Relaxed structures from a DFT study of Ni at the Σ11 (113)[1-10] symmetric tilt grain boundary in bcc Mo

They can include metastable forms and reference structures, such as a clean host or a free molecule. Learned potentials proposed many of the starting structures, and made any amorphous part.

A periodic cell (Mo167Ni), relaxed in r2SCAN with the first 24 atoms held:
168
Lattice="6.6838 7.3892 0 -6.6838 7.3892 0 0 0 27.1508" pbc="T T T"
Mo -1.114 4.393 0.204
Mo 3.342 4.393 0.204
Mo -5.57 7.175 0.159
Mo -1.114 7.175 0.159
Mo 3.342 7.175 0.159
Mo 1.114 11.782 0.204
Mo -1.114 1.754 0.411
Mo -3.342 9.143 0.411
Mo 1.114 9.143 0.411
Mo -3.342 6.43 1.465
Mo 1.114 6.43 1.465
Mo 5.57 6.43 1.465
Mo -3.342 3.718 1.669
Mo 1.114 3.717 1.669
Mo -1.114 11.107 1.669
Mo -5.57 8.432 25.178
Mo -1.114 8.432 25.178
Mo 3.342 8.432 25.178
Mo 1.114 3.627 25.896
Mo -1.114 11.016 25.896
Mo 3.342 11.016 25.896
Mo -3.342 6.364 26.037
Mo 1.114 6.364 26.037
Mo 5.57 6.364 26.037
Mo -5.57 8.523 2.293
Mo -1.114 8.522 2.293
Mo 3.342 8.524 2.29
Mo -1.115 5.726 2.759
Mo 3.341 5.726 2.76
Mo 1.113 13.115 2.759
Mo -1.115 3.086 3.096
Mo -3.343 10.474 3.098
Mo 1.112 10.475 3.096
Mo -3.342 7.803 3.669
Mo 1.113 7.804 3.663
Mo 5.571 7.803 3.664
Mo -3.343 5.064 4.159
Mo 1.113 5.06 4.159
Mo -1.115 12.45 4.159
Mo 1.115 2.421 4.585
Mo -1.115 9.811 4.585
Mo 3.343 9.812 4.582
Mo -5.57 7.107 5.09
Mo -1.114 7.107 5.09
Mo 3.342 7.108 5.085
Mo -1.114 4.425 5.563
Mo 3.342 4.421 5.566
Mo 1.114 11.814 5.563
Mo -1.113 1.759 6.011
Mo -3.342 9.146 6.017
Mo 1.114 9.148 6.011
Mo -3.341 6.453 6.507
Mo 1.114 6.452 6.498
Mo 5.572 6.452 6.497
Mo -3.341 3.77 6.99
Mo 1.114 3.761 6.99
Mo -1.113 11.15 6.99
Mo -5.568 8.467 7.471
Mo -1.115 8.467 7.469
Mo 3.343 8.47 7.458
Mo 3.343 5.769 7.949
Mo -1.117 5.772 7.96
Mo 1.119 13.162 7.96
Mo -1.114 3.107 8.402
Mo -3.34 10.485 8.424
Mo 1.117 10.496 8.402
Mo -3.341 7.817 8.888
Mo 1.109 7.819 8.863
Mo 5.577 7.819 8.863
Mo -3.342 5.107 9.39
Mo 1.113 5.098 9.374
Mo -1.112 12.487 9.374
Mo 1.117 2.469 9.837
Mo -1.112 9.857 9.838
Mo 3.343 9.872 9.813
Mo -5.555 7.102 10.299
Mo -1.127 7.103 10.297
Mo 3.344 7.109 10.264
Mo 3.345 4.433 10.9
Mo -1.109 4.451 10.908
Mo 1.113 11.84 10.907
Mo -1.122 1.805 11.187
Mo 1.127 9.193 11.188
Mo -3.341 9.161 11.254
Mo 1.131 6.377 11.606
Mo 5.557 6.377 11.605
Mo -3.341 6.406 11.727
Mo -3.34 3.825 12.323
Mo 1.111 3.802 12.339
Mo -1.107 11.189 12.338
Mo -5.574 8.457 12.494
Mo -1.107 8.453 12.493
Mo 3.344 8.457 12.461
Mo 1.123 7.661 13.726
Mo 5.566 7.661 13.726
Ni -3.341 7.784 13.724
Mo -1.122 3.027 13.78
Mo -3.341 10.435 13.779
Mo 1.124 10.415 13.78
Mo 3.344 5.661 14.022
Mo -1.227 5.741 14.058
Mo 1.23 13.128 14.051
Mo -5.552 8.326 15.012
Mo -1.127 8.325 15.01
Mo 3.345 8.355 15.041
Mo 1.111 3.672 15.233
Mo -1.107 11.061 15.233
Mo 3.343 11.064 15.242
Mo -3.341 6.274 15.71
Mo 1.112 6.256 15.834
Mo 5.575 6.256 15.835
Mo -1.12 1.673 16.334
Mo -3.34 9.035 16.27
Mo 1.124 9.061 16.334
Mo -1.119 4.321 16.644
Mo 1.122 11.71 16.645
Mo 3.344 4.304 16.66
Mo -5.559 6.979 17.209
Mo -1.123 6.979 17.209
Mo 3.343 6.978 17.226
Mo 1.113 2.332 17.697
Mo -1.109 9.721 17.697
Mo 3.344 9.728 17.722
Mo -3.342 4.974 18.141
Mo 1.114 4.976 18.139
Mo -1.114 12.365 18.139
Mo -3.341 7.678 18.612
Mo 1.11 7.679 18.636
Mo 5.575 7.679 18.636
Mo -1.113 2.978 19.125
Mo -3.341 10.362 19.099
Mo 1.115 10.367 19.124
Mo -1.116 5.648 19.557
Mo 3.343 5.646 19.563
Mo 1.116 13.037 19.558
Mo -5.567 8.342 20.051
Mo -1.116 8.341 20.051
Mo 3.342 8.342 20.058
Mo 1.116 3.643 20.533
Mo -1.115 11.031 20.533
Mo 3.342 11.037 20.54
Mo -3.342 6.327 21.011
Mo 1.112 6.328 21.015
Mo 5.572 6.328 21.014
Mo -1.112 1.639 21.5
Mo -3.341 9.026 21.496
Mo 1.114 9.028 21.499
Mo -1.114 4.308 21.962
Mo 3.342 4.306 21.957
Mo 1.113 11.698 21.961
Mo -5.57 6.983 22.416
Mo -1.113 6.983 22.415
Mo 3.342 6.983 22.42
Mo 1.116 2.312 22.932
Mo -1.115 9.702 22.932
Mo 3.342 9.703 22.934
Mo -3.343 4.942 23.376
Mo 1.113 4.939 23.375
Mo -1.115 12.328 23.376
Mo -3.342 7.694 23.823
Mo 1.113 7.694 23.827
Mo 5.571 7.694 23.827
Mo -1.115 2.976 24.462
Mo -3.342 10.365 24.461
Mo 1.113 10.365 24.462
Mo -1.113 5.622 24.763
Mo 3.343 5.621 24.762
Mo 1.115 13.011 24.763

A periodic cell (Mo168Ni), relaxed in r2SCAN with the first 24 atoms held:
169
Lattice="6.6838 7.3892 0 -6.6838 7.3892 0 0 0 27.1508" pbc="T T T"
Mo -1.114 4.393 0.204
Mo 3.342 4.393 0.204
Mo -5.57 7.175 0.159
Mo -1.114 7.175 0.159
Mo 3.342 7.175 0.159
Mo 1.114 11.782 0.204
Mo -1.114 1.754 0.411
Mo -3.342 9.143 0.411
Mo 1.114 9.143 0.411
Mo -3.342 6.43 1.465
Mo 1.114 6.43 1.465
Mo 5.57 6.43 1.465
Mo -3.342 3.718 1.669
Mo 1.114 3.717 1.669
Mo -1.114 11.107 1.669
Mo -5.57 8.432 25.178
Mo -1.114 8.432 25.178
Mo 3.342 8.432 25.178
Mo 1.114 3.627 25.896
Mo -1.114 11.016 25.896
Mo 3.342 11.016 25.896
Mo -3.342 6.364 26.037
Mo 1.114 6.364 26.037
Mo 5.57 6.364 26.037
Mo -5.57 8.528 2.275
Mo -1.114 8.529 2.273
Mo 3.342 8.528 2.275
Mo -1.115 5.73 2.741
Mo 3.341 5.73 2.744
Mo 1.113 13.119 2.744
Mo -1.115 3.088 3.082
Mo -3.344 10.478 3.078
Mo 1.113 10.479 3.078
Mo -3.342 7.812 3.643
Mo 1.115 7.813 3.643
Mo 5.57 7.811 3.646
Mo -3.344 5.066 4.136
Mo 1.115 5.067 4.135
Mo -1.115 12.455 4.138
Mo 1.116 2.429 4.557
Mo -1.113 9.821 4.555
Mo 3.342 9.819 4.558
Mo -5.571 7.115 5.059
Mo -1.113 7.119 5.051
Mo 3.344 7.115 5.059
Mo -1.114 4.431 5.527
Mo 3.344 4.432 5.535
Mo 1.112 11.821 5.535
Mo -1.114 1.764 5.984
Mo -3.342 9.159 5.976
Mo 1.115 9.16 5.976
Mo -3.341 6.464 6.461
Mo 1.116 6.465 6.461
Mo 5.571 6.461 6.466
Mo -3.344 3.77 6.949
Mo 1.118 3.77 6.948
Mo -1.113 11.162 6.957
Mo -5.569 8.481 7.419
Mo -1.113 8.494 7.403
Mo 3.343 8.481 7.42
Mo -1.112 5.786 7.884
Mo 3.349 5.78 7.913
Mo 1.11 13.169 7.913
Mo -1.112 3.101 8.348
Mo -3.337 10.506 8.372
Mo 1.114 10.505 8.373
Mo -3.341 7.841 8.808
Mo 1.117 7.84 8.809
Mo 5.572 7.823 8.833
Mo -3.348 5.112 9.314
Mo 1.123 5.112 9.314
Mo -1.112 12.506 9.343
Mo 1.132 2.478 9.791
Mo -1.111 9.882 9.791
Mo 3.329 9.867 9.791
Mo -5.587 7.134 10.219
Mo 3.364 7.133 10.22
Mo -1.112 7.163 10.154
Mo -1.111 4.394 10.706
Mo 3.347 4.448 10.887
Mo 1.116 11.836 10.888
Mo -1.111 1.814 11.177
Mo -3.345 9.207 11.175
Mo 1.121 9.207 11.176
Mo -3.407 6.422 11.517
Mo 1.182 6.421 11.518
Mo 5.573 6.387 11.591
Mo -3.335 3.843 12.313
Mo 1.112 3.841 12.314
Mo -1.111 11.218 12.324
Mo -1.112 8.512 12.45
Ni -1.113 5.949 12.507
Mo -5.554 8.458 12.46
Mo 3.332 8.458 12.46
Mo -3.307 7.593 13.708
Mo 1.087 7.594 13.708
Mo 5.574 7.665 13.725
Mo -1.113 3.012 13.832
Mo -3.356 10.391 13.786
Mo 1.132 10.39 13.786
Mo 3.336 5.646 14.065
Mo 1.124 13.035 14.062
Mo -1.111 5.541 14.683
Mo -5.547 8.33 15.044
Mo 3.328 8.33 15.044
Mo -1.109 8.328 15.068
Mo 1.144 3.619 15.294
Mo -1.111 11.03 15.251
Mo 3.317 11.008 15.293
Mo 5.573 6.24 15.837
Mo -3.359 6.245 15.914
Mo 1.136 6.245 15.915
Mo -1.111 1.633 16.359
Mo -3.33 9.021 16.352
Mo 1.108 9.021 16.352
Mo 3.357 4.28 16.688
Mo 1.105 11.67 16.688
Mo -1.111 4.25 16.831
Mo -5.575 6.961 17.256
Mo -1.111 6.989 17.344
Mo 3.352 6.961 17.255
Mo 1.129 2.297 17.757
Mo -1.11 9.702 17.752
Mo 3.334 9.686 17.757
Mo -3.355 4.952 18.202
Mo 1.131 4.952 18.202
Mo -1.112 12.345 18.161
Mo 5.572 7.647 18.665
Mo -3.342 7.661 18.689
Mo 1.119 7.661 18.69
Mo -1.112 2.946 19.175
Mo -3.335 10.348 19.151
Mo 1.112 10.348 19.15
Mo -1.112 5.629 19.633
Mo 3.352 5.628 19.6
Mo 1.108 13.017 19.6
Mo -5.567 8.321 20.09
Mo -1.112 8.337 20.113
Mo 3.342 8.32 20.09
Mo 1.121 3.625 20.577
Mo -1.112 11.019 20.565
Mo 3.339 11.014 20.577
Mo 5.571 6.309 21.041
Mo -3.342 6.313 21.052
Mo 1.117 6.313 21.052
Mo -1.112 1.622 21.523
Mo -3.34 9.017 21.532
Mo 1.116 9.018 21.532
Mo -1.113 4.293 21.999
Mo 3.344 4.295 21.988
Mo 1.113 11.684 21.988
Mo -5.569 6.972 22.443
Mo 3.345 6.972 22.443
Mo -1.112 6.972 22.452
Mo 1.116 2.304 22.951
Mo -1.113 9.698 22.956
Mo 3.343 9.694 22.951
Mo -3.344 4.929 23.4
Mo 1.116 4.93 23.4
Mo -1.114 12.32 23.395
Mo -3.342 7.69 23.842
Mo 1.116 7.691 23.841
Mo 5.57 7.688 23.84
Mo -1.114 2.968 24.476
Mo -3.342 10.359 24.481
Mo 1.114 10.36 24.482
Mo -1.112 5.618 24.779
Mo 3.344 5.617 24.776
Mo 1.115 13.006 24.776

A periodic cell (Mo168Ni), relaxed in r2SCAN with the first 24 atoms held:
169
Lattice="6.6838 7.3892 0 -6.6838 7.3892 0 0 0 27.1508" pbc="T T T"
Mo -1.114 4.393 0.204
Mo 3.342 4.393 0.204
Mo -5.57 7.175 0.159
Mo -1.114 7.175 0.159
Mo 3.342 7.175 0.159
Mo 1.114 11.782 0.204
Mo -1.114 1.754 0.411
Mo -3.342 9.143 0.411
Mo 1.114 9.143 0.411
Mo -3.342 6.43 1.465
Mo 1.114 6.43 1.465
Mo 5.57 6.43 1.465
Mo -3.342 3.718 1.669
Mo 1.114 3.717 1.669
Mo -1.114 11.107 1.669
Mo -5.57 8.432 25.178
Mo -1.114 8.432 25.178
Mo 3.342 8.432 25.178
Mo 1.114 3.627 25.896
Mo -1.114 11.016 25.896
Mo 3.342 11.016 25.896
Mo -3.342 6.364 26.037
Mo 1.114 6.364 26.037
Mo 5.57 6.364 26.037
Mo -5.57 8.518 2.28
Mo -1.114 8.519 2.279
Mo 3.342 8.518 2.28
Mo -1.115 5.717 2.747
Mo 3.341 5.718 2.746
Mo 1.114 13.107 2.746
Mo -1.115 3.074 3.079
Mo -3.343 10.463 3.078
Mo 1.113 10.463 3.079
Mo -3.342 7.792 3.651
Mo 1.114 7.792 3.652
Mo 5.57 7.792 3.653
Mo -3.343 5.044 4.139
Mo 1.113 5.045 4.137
Mo -1.115 12.434 4.137
Mo 1.115 2.405 4.564
Mo -1.113 9.794 4.563
Mo 3.343 9.794 4.564
Mo -5.57 7.088 5.062
Mo -1.114 7.088 5.061
Mo 3.342 7.088 5.063
Mo -1.113 4.4 5.54
Mo 3.343 4.401 5.534
Mo 1.113 11.789 5.537
Mo -1.116 1.735 5.985
Mo -3.342 9.124 5.981
Mo 1.115 9.124 5.982
Mo -3.34 6.426 6.469
Mo 1.117 6.426 6.471
Mo 5.571 6.424 6.472
Mo -3.341 3.735 6.956
Mo 1.115 3.735 6.953
Mo -1.113 11.123 6.951
Mo -5.572 8.437 7.43
Mo -1.111 8.435 7.43
Mo 3.346 8.439 7.433
Mo -1.113 5.737 7.913
Mo 3.344 5.737 7.916
Mo 1.114 13.124 7.911
Mo -1.113 3.071 8.385
Mo -3.337 10.458 8.364
Mo 1.116 10.458 8.37
Mo -3.339 7.779 8.816
Mo 1.113 7.78 8.817
Mo 5.575 7.778 8.829
Mo -3.344 5.055 9.335
Mo 1.116 5.058 9.337
Mo -1.111 12.452 9.344
Mo 1.119 2.419 9.772
Mo -1.108 9.817 9.776
Mo 3.338 9.805 9.778
Mo -5.567 7.072 10.232
Mo -1.113 7.063 10.234
Mo 3.342 7.072 10.239
Mo 3.358 4.394 10.849
Mo 1.101 11.787 10.849
Mo -1.113 4.401 10.859
Mo -3.321 9.132 11.147
Mo -1.113 1.74 11.179
Mo 1.109 9.133 11.158
Mo 5.566 6.34 11.585
Mo -3.397 6.369 11.575
Mo 1.146 6.372 11.558
Mo 1.178 3.677 12.206
Mo 3.319 11.108 12.236
Mo -1.102 11.146 12.291
Mo -5.585 8.407 12.446
Mo -1.113 8.412 12.449
Mo 3.35 8.402 12.465
Mo -1.096 2.949 13.759
Ni 0.322 5.353 13.754
Mo -1.951 5.545 13.757
Mo 3.324 5.592 13.79
Mo 5.583 7.566 13.75
Mo -3.361 7.737 13.75
Mo 1.124 7.709 13.752
Mo -3.316 10.42 13.757
Mo 1.11 10.402 13.759
Mo 1.257 12.998 13.796
Mo 3.352 8.375 15.045
Mo -5.586 8.382 15.062
Mo -1.109 8.377 15.064
Mo -1.101 11.106 15.227
Mo 1.172 3.651 15.306
Mo 3.322 11.07 15.277
Mo -3.394 6.33 15.932
Mo 1.147 6.334 15.949
Mo 5.567 6.3 15.912
Mo -1.112 1.696 16.335
Mo -3.323 9.089 16.362
Mo 1.11 9.089 16.356
Mo 3.358 4.345 16.668
Mo -1.112 4.354 16.659
Mo 1.103 11.738 16.668
Mo -5.566 7.018 17.267
Mo -1.112 7.011 17.272
Mo 3.344 7.018 17.262
Mo 1.118 2.365 17.742
Mo -1.107 9.762 17.741
Mo 3.341 9.751 17.737
Mo -3.343 4.999 18.179
Mo 1.117 5.003 18.176
Mo -1.11 12.397 18.165
Mo -3.339 7.719 18.695
Mo 1.115 7.72 18.696
Mo 5.575 7.716 18.68
Mo -1.112 3.008 19.133
Mo 1.116 10.396 19.147
Mo -3.336 10.395 19.152
Mo -1.112 5.67 19.596
Mo 3.345 5.67 19.59
Mo 1.115 13.058 19.594
Mo -5.571 8.367 20.078
Mo -1.11 8.366 20.08
Mo 3.347 8.368 20.076
Mo 1.116 3.667 20.563
Mo -1.112 11.056 20.564
Mo 3.344 11.057 20.561
Mo -3.341 6.349 21.043
Mo 1.117 6.349 21.042
Mo 5.571 6.348 21.04
Mo -1.114 1.663 21.529
Mo -3.34 9.052 21.533
Mo 1.117 9.053 21.532
Mo -1.113 4.322 21.976
Mo 3.344 4.324 21.982
Mo 1.114 11.712 21.98
Mo -5.569 6.999 22.436
Mo -1.113 6.998 22.439
Mo 3.343 6.998 22.435
Mo 1.116 2.327 22.945
Mo -1.113 9.716 22.946
Mo 3.343 9.715 22.945
Mo -3.343 4.949 23.392
Mo 1.114 4.949 23.393
Mo -1.115 12.339 23.394
Mo -3.342 7.707 23.84
Mo 1.115 7.707 23.84
Mo 5.571 7.707 23.838
Mo -1.114 2.984 24.48
Mo -3.342 10.373 24.48
Mo 1.113 10.374 24.48
Mo -1.113 5.627 24.771
Mo 3.343 5.629 24.772
Mo 1.115 13.017 24.772

A periodic cell (Mo168Ni), relaxed in r2SCAN with the first 24 atoms held:
169
Lattice="6.6838 7.3892 0 -6.6838 7.3892 0 0 0 27.1508" pbc="T T T"
Mo -1.114 4.393 0.204
Mo 3.342 4.393 0.204
Mo -5.57 7.175 0.159
Mo -1.114 7.175 0.159
Mo 3.342 7.175 0.159
Mo 1.114 11.782 0.204
Mo -1.114 1.754 0.411
Mo -3.342 9.143 0.411
Mo 1.114 9.143 0.411
Mo -3.342 6.43 1.465
Mo 1.114 6.43 1.465
Mo 5.57 6.43 1.465
Mo -3.342 3.718 1.669
Mo 1.114 3.717 1.669
Mo -1.114 11.107 1.669
Mo -5.57 8.432 25.178
Mo -1.114 8.432 25.178
Mo 3.342 8.432 25.178
Mo 1.114 3.627 25.896
Mo -1.114 11.016 25.896
Mo 3.342 11.016 25.896
Mo -3.342 6.364 26.037
Mo 1.114 6.364 26.037
Mo 5.57 6.364 26.037
Mo -5.571 8.512 2.277
Mo -1.115 8.514 2.275
Mo 3.341 8.511 2.277
Mo -1.114 5.709 2.739
Mo 3.342 5.708 2.742
Mo 1.113 13.097 2.742
Mo -1.116 3.059 3.079
Mo -3.344 10.451 3.076
Mo 1.113 10.451 3.075
Mo -3.344 7.778 3.648
Mo 1.114 7.778 3.648
Mo 5.569 7.774 3.651
Mo -3.344 5.028 4.13
Mo 1.114 5.029 4.13
Mo -1.115 12.417 4.135
Mo 1.114 2.386 4.555
Mo -1.115 9.779 4.55
Mo 3.341 9.776 4.555
Mo -1.115 7.069 5.046
Mo -5.572 7.067 5.055
Mo 3.342 7.067 5.055
Mo -1.115 4.376 5.517
Mo 3.342 4.377 5.528
Mo 1.11 11.766 5.529
Mo -1.115 1.701 5.99
Mo -3.344 9.097 5.981
Mo 1.113 9.097 5.981
Mo -3.344 6.397 6.46
Mo 1.116 6.397 6.46
Mo 5.569 6.393 6.471
Mo -3.348 3.7 6.938
Mo 1.118 3.701 6.937
Mo -1.116 11.095 6.95
Mo -5.571 8.4 7.419
Mo -1.116 8.416 7.393
Mo 3.34 8.399 7.418
Mo -1.115 5.706 7.873
Mo 3.349 5.703 7.907
Mo 1.105 13.092 7.907
Mo -1.115 3.017 8.341
Mo -3.338 10.419 8.365
Mo 1.11 10.419 8.365
Mo -3.347 7.733 8.819
Mo 1.117 7.734 8.821
Mo 5.569 7.718 8.847
Mo -3.358 5.02 9.308
Mo 1.128 5.02 9.308
Mo -1.115 12.412 9.35
Mo 1.123 2.364 9.758
Mo -1.114 9.768 9.761
Mo 3.332 9.754 9.758
Mo -1.115 7.059 10.158
Mo -5.581 7.026 10.25
Mo 3.351 7.026 10.251
Mo -1.114 4.316 10.68
Mo 3.354 4.341 10.83
Mo 1.102 11.73 10.829
Mo -1.114 1.696 11.158
Mo -3.337 9.08 11.16
Mo 1.109 9.08 11.161
Mo -3.365 6.303 11.58
Mo 1.136 6.301 11.582
Mo 5.57 6.293 11.662
Mo 1.14 3.673 12.223
Mo 3.315 11.064 12.222
Mo -1.115 11.08 12.258
Mo -1.114 8.386 12.438
Mo -5.553 8.378 12.465
Mo 3.325 8.378 12.466
Mo -1.114 5.618 12.823
Mo 3.338 5.65 13.494
Mo 1.114 13.041 13.49
Mo -1.114 3.05 13.683
Mo -3.356 10.39 13.731
Mo 1.127 10.389 13.731
Mo -3.325 7.585 13.792
Mo 1.101 7.587 13.791
Mo 5.571 7.678 13.776
Ni -1.117 5.811 15.025
Mo -5.559 8.425 15.055
Mo -1.113 8.422 15.055
Mo 3.335 8.426 15.056
Mo -3.342 3.79 15.206
Mo 1.114 3.789 15.208
Mo -1.113 11.152 15.189
Mo 5.572 6.332 15.898
Mo -3.408 6.365 15.981
Mo 1.181 6.365 15.98
Mo -1.113 1.753 16.341
Mo -3.342 9.143 16.337
Mo 1.116 9.142 16.337
Mo 3.35 4.382 16.627
Mo 1.11 11.771 16.627
Mo -1.112 4.312 16.834
Mo -5.588 7.062 17.279
Mo 3.364 7.061 17.277
Mo -1.112 7.088 17.35
Mo 1.136 2.405 17.733
Mo -1.111 9.807 17.722
Mo 3.325 9.794 17.733
Mo -3.352 5.04 18.197
Mo 1.125 5.04 18.197
Mo -1.113 12.433 18.163
Mo 5.571 7.743 18.679
Mo -3.341 7.761 18.704
Mo 1.116 7.761 18.704
Mo -3.336 10.427 19.144
Mo 1.112 10.427 19.144
Mo -1.113 3.022 19.174
Mo -1.113 5.703 19.628
Mo 3.35 5.698 19.591
Mo 1.108 13.087 19.591
Mo -5.569 8.395 20.088
Mo -1.113 8.409 20.105
Mo 3.343 8.395 20.088
Mo 1.12 3.689 20.57
Mo -1.113 11.08 20.557
Mo 3.339 11.078 20.569
Mo 5.571 6.371 21.045
Mo -3.342 6.374 21.051
Mo 1.116 6.374 21.052
Mo -1.112 1.68 21.53
Mo -3.341 9.075 21.538
Mo 1.116 9.076 21.539
Mo -1.114 4.343 21.992
Mo 3.345 4.343 21.981
Mo 1.111 11.732 21.981
Mo -5.571 7.014 22.438
Mo -1.113 7.017 22.448
Mo 3.344 7.014 22.438
Mo 1.117 2.342 22.952
Mo -1.113 9.733 22.954
Mo 3.342 9.731 22.952
Mo -3.345 4.962 23.396
Mo 1.116 4.963 23.396
Mo -1.115 12.351 23.392
Mo -3.342 7.72 23.846
Mo 1.115 7.72 23.846
Mo 5.57 7.718 23.843
Mo -1.114 2.992 24.478
Mo -3.343 10.382 24.482
Mo 1.114 10.382 24.483
Mo -1.113 5.634 24.778
Mo 3.343 5.634 24.774
Mo 1.114 13.023 24.774

A periodic cell (Mo167Ni), relaxed in r2SCAN with the first 24 atoms held:
168
Lattice="6.6838 7.3892 0 -6.6838 7.3892 0 0 0 27.1508" pbc="T T T"
Mo -1.114 4.393 0.204
Mo 3.342 4.393 0.204
Mo -5.57 7.175 0.159
Mo -1.114 7.175 0.159
Mo 3.342 7.175 0.159
Mo 1.114 11.782 0.204
Mo -1.114 1.754 0.411
Mo -3.342 9.143 0.411
Mo 1.114 9.143 0.411
Mo -3.342 6.43 1.465
Mo 1.114 6.43 1.465
Mo 5.57 6.43 1.465
Mo -3.342 3.718 1.669
Mo 1.114 3.717 1.669
Mo -1.114 11.107 1.669
Mo -5.57 8.432 25.178
Mo -1.114 8.432 25.178
Mo 3.342 8.432 25.178
Mo 1.114 3.627 25.896
Mo -1.114 11.016 25.896
Mo 3.342 11.016 25.896
Mo -3.342 6.364 26.037
Mo 1.114 6.364 26.037
Mo 5.57 6.364 26.037
Mo -5.57 8.523 2.292
Mo -1.114 8.523 2.291
Mo 3.342 8.524 2.291
Mo -1.116 5.726 2.758
Mo 3.342 5.727 2.758
Mo 1.113 13.116 2.759
Mo -1.115 3.086 3.096
Mo -3.343 10.475 3.096
Mo 1.113 10.476 3.095
Mo -3.342 7.805 3.666
Mo 1.114 7.804 3.664
Mo 5.571 7.805 3.666
Mo -3.342 5.063 4.159
Mo 1.114 5.061 4.158
Mo -1.115 12.453 4.158
Mo 1.115 2.423 4.585
Mo -1.113 9.814 4.581
Mo 3.344 9.814 4.581
Mo -5.569 7.11 5.091
Mo -1.114 7.111 5.086
Mo 3.343 7.111 5.086
Mo -1.113 4.426 5.564
Mo 3.342 4.426 5.564
Mo 1.115 11.818 5.563
Mo -1.112 1.76 6.014
Mo -3.343 9.149 6.014
Mo 1.115 9.152 6.009
Mo -3.342 6.455 6.502
Mo 1.116 6.456 6.497
Mo 5.575 6.455 6.502
Mo -3.341 3.768 6.988
Mo 1.116 3.764 6.989
Mo -1.112 11.157 6.988
Mo -5.568 8.469 7.474
Mo -1.116 8.473 7.459
Mo 3.348 8.473 7.459
Mo -1.114 5.775 7.949
Mo 3.347 5.775 7.949
Mo 1.116 13.165 7.96
Mo -1.109 3.106 8.41
Mo -3.339 10.496 8.41
Mo 1.117 10.498 8.4
Mo -3.348 7.82 8.879
Mo 1.116 7.826 8.858
Mo 5.581 7.82 8.879
Mo -3.344 5.108 9.384
Mo 1.117 5.106 9.371
Mo -1.108 12.498 9.383
Mo 1.117 2.476 9.843
Mo -1.114 9.865 9.82
Mo 3.349 9.865 9.82
Mo -5.567 7.116 10.32
Mo -1.119 7.117 10.266
Mo 3.353 7.118 10.267
Mo -1.113 4.454 10.895
Mo 3.348 4.454 10.896
Mo 1.118 11.838 10.896
Mo -1.088 1.801 11.221
Mo -3.36 9.191 11.22
Mo 1.117 9.193 11.196
Mo 1.118 6.393 11.601
Mo -3.347 6.4 11.667
Mo 5.582 6.4 11.667
Mo -3.342 3.802 12.319
Mo 1.117 3.842 12.33
Mo -1.107 11.191 12.318
Mo -1.125 8.444 12.469
Mo 3.361 8.446 12.469
Mo -5.566 8.511 12.592
Mo 1.12 7.65 13.726
Mo -1.146 3.064 13.779
Mo -3.385 7.696 13.779
Mo 5.623 7.695 13.779
Mo 1.117 10.429 13.765
Mo -3.305 10.451 13.779
Mo 1.118 13.109 13.8
Mo -1.155 5.689 13.999
Mo 3.389 5.688 13.995
Mo -1.096 8.373 15.041
Mo 3.335 8.373 15.041
Mo 1.119 3.645 15.21
Ni -5.565 8.212 15.182
Mo -1.09 11.087 15.238
Mo 3.325 11.086 15.239
Mo 1.118 6.238 15.818
Mo -3.368 6.281 15.855
Mo 5.603 6.281 15.856
Mo -1.121 1.672 16.294
Mo -3.327 9.061 16.295
Mo 1.117 9.059 16.339
Mo -1.112 4.307 16.643
Mo 3.348 4.307 16.644
Mo 1.117 11.703 16.663
Mo -1.11 6.973 17.216
Mo 3.344 6.973 17.217
Mo -5.566 6.961 17.275
Mo 1.118 2.298 17.633
Mo -1.105 9.728 17.725
Mo 3.341 9.728 17.726
Mo -3.33 4.975 18.14
Mo 1.116 4.967 18.123
Mo -1.122 12.365 18.14
Mo -3.345 7.682 18.639
Mo 1.117 7.67 18.636
Mo 5.577 7.683 18.639
Mo -1.108 2.971 19.108
Mo -3.343 10.361 19.108
Mo 1.117 10.368 19.13
Mo -1.111 5.639 19.56
Mo 3.343 5.639 19.56
Mo 1.116 13.033 19.574
Mo -1.113 8.336 20.05
Mo -5.568 8.346 20.061
Mo 3.345 8.336 20.05
Mo 1.116 3.631 20.512
Mo -1.113 11.031 20.544
Mo 3.345 11.031 20.545
Mo -3.34 6.325 21.015
Mo 1.115 6.324 21.014
Mo 5.571 6.325 21.015
Mo -1.111 1.638 21.503
Mo -3.341 9.027 21.502
Mo 1.116 9.023 21.505
Mo -1.112 4.303 21.957
Mo 3.342 4.303 21.957
Mo 1.115 11.694 21.969
Mo -5.569 6.981 22.417
Mo -1.112 6.979 22.418
Mo 3.343 6.979 22.419
Mo 1.115 2.313 22.934
Mo -1.115 9.698 22.931
Mo 3.345 9.698 22.931
Mo -3.341 4.936 23.382
Mo 1.114 4.934 23.372
Mo -1.115 12.325 23.382
Mo -3.343 7.692 23.824
Mo 1.114 7.693 23.826
Mo 5.57 7.692 23.824
Mo -1.114 2.974 24.466
Mo -3.342 10.363 24.466
Mo 1.114 10.363 24.464
Mo -1.112 5.621 24.761
Mo 3.342 5.621 24.762
Mo 1.115 13.01 24.768
